First-principles data

Within r²SCAN+rVV10, initially clean m-ZrO2(001) after O → 2 Cl exchange at 2.8 O/nm² (rearranged structure) (1.07 nm² cell) (remark: a rebuilt layer, which a real surface needn't reach) is found to have a mean Bader charge of added Cl bonded to 2 Zr of -0.69 e and a mean bonded Cl-Zr interatomic distance, added Cl attached to 2 Zr of 2.611 angstrom.

initially unpassivated, dimerized silicon (100) in the buckled p(2×2) structure, after adsorbing 8.5 iodine atoms per nm² (1.18 nm² cell) was studied in r²SCAN+rVV10 (remark: a rebuilt layer, which a real surface needn't reach), where its mean Bader charge of added I bonded to 1 Si equals -0.51 e and its mean bonded I-Si interatomic distance, added I attached to 1 Si equals 2.467 angstrom.

initially bare anatase TiO2(001), after adsorbing 3.1 HF per nm² (1.28 nm² cell) was studied in r²SCAN+rVV10 (remark: a rebuilt layer, which a real surface needn't reach; the starting surface has a lower form), where its mean Bader charge of added F bonded to 1 Ti equals -0.67 e and its mean bonded F-Ti interatomic distance, added F attached to 1 Ti equals 1.811 angstrom.

Within r²SCAN+rVV10, initially clean GaAs(110) after adsorption of 8.9 F atoms per nm² (1.35 nm² cell) (remark: a rebuilt layer, which a real surface needn't reach) is found to have a mean Bader atomic charge qB of added F bonded to 2 neighboring Ga, one or more of them over 0.6 Å higher than the F of -0.78 e and a mean fluorine–gallium bond length for added fluorine that is 2-fold coordinated by gallium and sits over 0.6 Å below at least one of those atoms of 1.924 angstrom.

Within r²SCAN+rVV10, initially clean monoclinic WO3(001) with 0.9 HBr per nm² adsorbed (1.08 nm² cell) is found to have a mean Bader charge of added Br bonded to 1 W of -0.51 e and a mean bonded Br-W interatomic distance, added Br attached to 1 W of 2.699 angstrom.

Within r²SCAN+rVV10, AlN(10-10), with one OH on each top Al and one H on each top N, after adsorbing 6.5 HCl per nm² (0.93 nm² cell) (remark: a rebuilt layer, which a real surface needn't reach; the starting surface has a lower form) is found to have a mean Bader charge of added H bonded to 1 N of 0.43 e.

Cl-adsorbed Pd(111) (θ = 11.4 Cl/nm², initially adsorbate-free surface) (0.79 nm² cell) was studied in r²SCAN+rVV10 (remark: a rebuilt layer, which a real surface needn't reach; its electronic state is in doubt; r2SCAN+rVV10's magnetism here may be an artefact), where its mean Bader charge of added Cl bonded to 2 Pd equals -0.35 e and its mean bonded Cl-Pd interatomic distance, added Cl attached to 2 Pd equals 2.349 angstrom.

Within r²SCAN+rVV10, 4H-SiC(000-1) (top C atoms each bonded to one H) after replacing 6.1 H/nm² with Br (0.98 nm² cell) (remark: on the hexagonally stacked one of this polytype's two terraces) is found to have a mean Bader charge of added Br bonded to 1 C of -0.14 e and a mean bonded Br-C interatomic distance, added Br attached to 1 C of 1.994 angstrom.

H/Si0.5Ge0.5(100)-p(2×2) (buckled dimers) at 3.3 H nm⁻², from the clean surface (1.23 nm² cell) was studied in r²SCAN+rVV10 (remark: one random arrangement of the alloy), where its mean Bader charge of added H bonded to 1 Ge equals -0.30 e and its mean bonded H-Ge interatomic distance, added H attached to 1 Ge equals 1.536 angstrom.

the surface formed by adsorbing 21.3 F per nm² on clean NiSi(010) (Miller indices in the Pnma cell whose shortest axis is b) (1.13 nm² cell) was studied in r²SCAN+rVV10 (remark: a rebuilt layer, which a real surface needn't reach; the starting surface has a lower form), where its mean Bader charge of added F bonded to 1 Si equals -0.86 e and its mean bonded F-Si interatomic distance, added F attached to 1 Si equals 1.583 angstrom.